Cu2HgPbSSe3 (Cm), on the lattice of Cu2HgGeSSe3 by r2SCAN -> mean distance to the nearest neighbour 2.336 Å, mean distance from the Pb site to its 4 nearest neighbours 2.612 Å
Y₂NiAg (No. 38), +4.5% shear strain between [001] and [100] by r2SCAN -> mean distance to the nearest neighbour 2.844 Å, shortest distance from Y to its first shell of neighbours 2.932 Å, longest distance from Y to its first shell of neighbours 3.083 Å
Cd₂I₃Cl₃ (No. 5), +3% biaxial strain in the (001) plane, other dimensions held by PBEsol -> mean distance to the nearest neighbour 2.575 Å, shortest distance from Cl to its first shell of neighbours 2.493 Å, longest distance from Cl to its first shell of neighbours 2.561 Å
TiSe₂I₂ (No. 12), on the lattice of ZrSe2I2 by HSE06+D3 -> mean distance to the nearest neighbour 2.588 Å, mean distance from the Ti site to its 8 nearest neighbours 2.789 Å
KCuH₂ (No. 12), +3% uniaxial strain along [001], other dimensions held by PBEsol -> mean distance to the nearest neighbour 2.001 Å, shortest distance from H to its first shell of neighbours 1.697 Å, longest distance from H to its first shell of neighbours 1.699 Å
Co4Pt (Immm), on the lattice of Co4Ni by r2SCAN -> mean distance to the nearest neighbour 2.332 Å, mean distance from the Pt site to its 12 nearest neighbours 2.529 Å
RbGaIn₂Cl₆ (No. 146), on the lattice of RbScIn2Cl6 by PBEsol -> mean distance to the nearest neighbour 2.602 Å, mean distance from the Ga site to its 6 nearest neighbours 2.389 Å
ZrOsIrAl (No. 216), on the lattice of TiOsIrAl by r2SCAN -> mean distance to the nearest neighbour 2.633 Å, mean distance from the Zr site to its 8 nearest neighbours 2.633 Å